Simulation summary

MnFe2Pd3Ni6 in Pm by MACE-MPA-0 (machine-learned potential) → wavenumber of the lowest-lying optical phonon at the Brillouin zone centre (negative if imaginary) 87.50 cm^-1
indium monosulfide, 2D sheet by GGA-PBE → wavenumber of the lowest-lying optical phonon at the Brillouin zone centre (negative if imaginary) 36.02 cm^-1
CuPt-ordered InP0.5As0.5, +3% biaxial strain in the (0001) plane, other dimensions held by GFN1-xTB (tight binding) → wavenumber of the lowest-lying optical phonon at the Brillouin zone centre (negative if imaginary) 37.75 cm^-1
Fe2 Mn1 Pt1 in No. 187 by MACE-MPA-0 (machine-learned potential) → wavenumber of the lowest-lying optical phonon at the Brillouin zone centre (negative if imaginary) 62.70 cm^-1
chromium(II) bromide in No. 12, at 6 GPa by LDA (remark: not the ground state; doubtful) → wavenumber of the lowest-lying optical phonon at the Brillouin zone centre (negative if imaginary) 95.06 cm^-1
ordered Mg0.5Cd0.5Te in No. 123, -1.5% uniaxial strain along [001] by GGA-PBEsol → wavenumber of the lowest-lying optical phonon at the Brillouin zone centre (negative if imaginary) 24.66 cm^-1
Fe1 O6 Sr2 Te1 in No. 87 by PET-OMat-S (machine-learned potential) → wavenumber of the lowest-lying optical phonon at the Brillouin zone centre (negative if imaginary) -43.05 cm^-1
H4NF in P63mc, +0.5% biaxial strain in the (0001) plane by r²SCAN → wavenumber of the lowest-lying optical phonon at the Brillouin zone centre (negative if imaginary) 56.56 cm^-1, ⟨ε∞⟩ 1.739, long-wavelength index of refraction (isotropic average) 1.319, Δn (ne − no) 0.001; vs measured: unstrained H4NF (solid, P63mc): refractive index 1.315 (at 589 nm, hexagonal)
Ni1 Sc1 Zn2 in No. 225 by GGA-PBEsol → wavenumber of the lowest-lying optical phonon at the Brillouin zone centre (negative if imaginary) 145.9 cm^-1
barium in No. 194 by GGA-PBEsol → wavenumber of the lowest-lying optical phonon at the Brillouin zone centre (negative if imaginary) 21.88 cm^-1
Fe2 O6 Pb1 Sn1 in No. 146 by GGA-PBE → wavenumber of the lowest-lying optical phonon at the Brillouin zone centre (negative if imaginary) 87.52 cm^-1
Ge1 O8 Si2 Sn1 in No. 44 by rigid-ion Morse (force field) → wavenumber of the lowest-lying optical phonon at the Brillouin zone centre (negative if imaginary) -207.9 cm^-1
Ag5 Ni1 Sn2 in No. 25 by LDA → wavenumber of the lowest-lying optical phonon at the Brillouin zone centre (negative if imaginary) 46.86 cm^-1
Ag1 Au3 Se2 in No. 166 by GGA-PBEsol → wavenumber of the lowest-lying optical phonon at the Brillouin zone centre (negative if imaginary) 45.10 cm^-1
wurtzite Si0.5Ge0.5 in No. 186 by PET-OMat-S (machine-learned potential) → wavenumber of the lowest-lying optical phonon at the Brillouin zone centre (negative if imaginary) 73.83 cm^-1
half-Heusler TiPtGe in No. 216, +1% biaxial strain in the (111) plane by RPBE → wavenumber of the lowest-lying optical phonon at the Brillouin zone centre (negative if imaginary) 179.4 cm^-1